Calculated properties

According to r2SCAN meta-GGA, trigonal Pd2AgS3 (space group P-3m1) has a theoretical E_g (direct) of 0.36 eV.